First-principles data

Fe1 Mn3 Ni3 Pt1 in P-4m2, No. 115 / PET-OMat-S (machine-learned potential) / C44 95.45 GPa
Ge1 Si2 Sn1 in R3m, No. 160, uniaxial strain ε = +1.6% along [1-100] / PET-MAD-S 1.6 (machine-learned potential) / V/N 24.6 Å3/atom
Re1 S4 Ti1 in P-6m2, No. 187 / DFT-PBE / calculated bandgap energy 0.00 eV
Ag3 Ni3 Sn2 in Pmm2, No. 25, uniaxial strain ε = +1.6% along [001] / MACE-MPA-0 (machine-learned potential) / energy relative to the unstrained structure 0.456 meV/atom / axial stress under uniaxial loading (tensile positive) 0.554 GPa
Ba2 Mn1 O6 V1 in Pmm2, No. 25 / DFT-PBEsol / DOS near E_F (about ±0.2 eV) 0.212 states/eV per atom / electron spin polarization in an energy window around E_F 4.89 % / largest single-site spin moment (m_max) 2.846 Bohr magnetons
Ge1 Pt2 in Pnma, No. 62 / PET-OMat-S (machine-learned potential) / V/N 16.0 Å3/atom
HfVAsP in Imm2 / DFT-PBE / formation enthalpy -0.75 eV per atom
SiO2 in Fd-3m, +1% biaxial strain in the (111) plane / DFT-PBEsol / minimum optical phonon frequency ω_min at the Γ point (imaginary modes negative) -60.71 cm-1
Ba3RhVO7 in I4mm / DFT-r2SCAN / DOS near E_F (about ±0.4 eV) 0.310 states/eV per atom / electron spin polarization in an energy window around E_F -15.72 % / largest single-site spin moment (m_max) 0.223 Bohr magnetons
yttrium monotelluride in P-6m2, No. 187, biaxially strained by +2.25% in the (0001) plane / DFT-PBE (remark: without LO-TO splitting) / top zone-centre optical mode 164 cm-1
Ba2 Bi1 Nb1 O6 in Amm2, No. 38, P = 7.5 GPa / DFT-PBEsol (remark: doubtful: the k-mesh, or the interpolation on it, may be too coarse) / V/N 14.9 Å3/atom
tin monoxide, 2D slab, isotropic in-plane strain of +0.8% / MACE-MPA-0 (machine-learned potential) / energy relative to the unstrained structure 0.435 meV/atom / average in-plane stress (tensile positive) 0.250 N/m
Ge1 Li4 O10 Si1 Ti2 in P-4m2, No. 115 / HSEsol / calculated bandgap energy 5.32 eV
La1 Lu1 O6 Sc2 in P-3m1, No. 164 / MACE-MPA-0 (machine-learned potential) / minimum optical phonon frequency ω_min at the Γ point (imaginary modes negative) 66.92 cm-1
Cd1 Hg1 Se1 Te1 in P3m1, No. 156 / DFT-r2SCAN / V/N 32.3 Å3/atom
Si1 Sn1 in Pmma, No. 51 / DFT-PBE / volumetric mass density 4.403 g/cm^3 / mean distance to the closest neighbouring atom 2.540 angstrom / length of lattice vector a 4.215 angstrom / lattice parameter b 4.297 angstrom / lattice parameter c 6.113 angstrom / mean bond length between the Sn site and its 4 nearest neighbours 2.710 angstrom